Simulation summary

LaYIr2AlGa2 (space group Cm) (m/n superlattice, m = 1, n = 1) was studied in MACE-MPA-0 (machine-learned potential), where its bulk modulus B0 equals 96 GPa.
intermetallic ScTiAu2 (space group P2/m) (m/n superlattice, m = 2, n = 2) was studied in DFT-r2SCAN, where its bulk modulus B0 equals 127 GPa.
YGaSiGe (space group P4/mmm) (m/n superlattice, m = 1, n = 1) was studied in SevenNet-0 (machine-learned potential), where its bulk modulus B0 equals 59 GPa.
the barium tungsten nickel arsenide BaWNiAs2 (space group I-4m2) was studied in SevenNet-0 (machine-learned potential), where its bulk modulus B0 equals 57 GPa.
Within DFT-r2SCAN, intermetallic Cr2Ga (space group I4/mmm) is found to have a bulk modulus B0 of 209 GPa.
Within SevenNet-0 (machine-learned potential), ZrTaV2GeSi (space group Pm) (m/n superlattice, m = 2, n = 2) is found to have a bulk modulus B0 of 171 GPa.
the magnesium zinc sulfide MgZnS2 (space group P3m1) (m/n superlattice, m = 2, n = 2) was studied in CHGNet 0.3.0 (machine-learned potential), where its bulk modulus B0 equals 58 GPa.
Within EAM (force field), intermetallic WFePt2 (space group P4/mmm) is found to have a bulk modulus B0 of 197 GPa.
Within EAM (force field), intermetallic AgAu (space group Pmma) (m/n superlattice, m = 1, n = 1) is found to have a bulk modulus B0 of 132 GPa.
Within PET-OMAD-S (machine-learned potential), intermetallic NbPd4 (space group I4/m) is found to have a bulk modulus B0 of 203 GPa.
Within DFT-PBEsol, Nb6GeSb (space group Pm-3) (m/n superlattice, m = 1, n = 1) is found to have a bulk modulus B0 of 187 GPa.
Cs2MoI3Br3 (space group P3m1) (1 + 1 superlattice) was studied in PET-OMat-S (machine-learned potential), where its bulk modulus B0 equals 6 GPa.
Within PET-MAD-S 1.6 (machine-learned potential), the barium lithium copper arsenide Ba2LiCuAs2 (space group C2/m) (m/n superlattice, m = 1, n = 1) is found to have a bulk modulus B0 of 35 GPa.
intermetallic SrLiIn2Sn (space group I4mm) was studied in PET-OMat-S (machine-learned potential), where its bulk modulus B0 equals 30 GPa.
CuHg2BSe2S2 (space group C2) (m/n superlattice, m = 1, n = 1) was studied in MACE-MPA-0+D3(BJ) (machine-learned potential), where its bulk modulus B0 equals 64 GPa.
Within SevenNet-0 (machine-learned potential), Al6N3P2As (space group Pm) is found to have a bulk modulus B0 of 100 GPa.
Within MACE-MPA-0 (machine-learned potential), the lanthanum iron germanide LaFeGe (space group P4/nmm) is found to have a bulk modulus B0 of 49 GPa.
Ti2MoCu (space group P4/mmm) was studied in PET-OMat-S (machine-learned potential), where its bulk modulus B0 equals 139 GPa.
CoAgPtNiAl4 (space group Pmmm) (m/n superlattice, m = 1, n = 1) was studied in MACE-MPA-0 (machine-learned potential), where its bulk modulus B0 equals 162 GPa.
Within SevenNet-0 (machine-learned potential), intermetallic Hf4MnFeIr2 (space group P4/mmm) (m/n superlattice, m = 1, n = 1) is found to have a bulk modulus B0 of 168 GPa.
NbSeS (space group R3m) (1 + 1 superlattice) was studied in GFN1-xTB (tight binding) (remark: doubtful: it relaxed to a cell whose proportions differ from the given one's by over 8%), where its bulk modulus B0 equals 69 GPa.
intermetallic HfCu (space group P4/nmm) was studied in PET-OMAD-S (machine-learned potential), where its bulk modulus B0 equals 124 GPa.
Within MACE-MPA-0 (machine-learned potential), LaScAl2O6 (space group P4/mmm) (1 + 1 superlattice) is found to have a bulk modulus B0 of 199 GPa.
Within DFT-PBEsol, intermetallic MnVRh2 (space group P4/mmm) (m/n superlattice, m = 1, n = 1) (remark: not the ground state) is found to have a bulk modulus B0 of 180 GPa.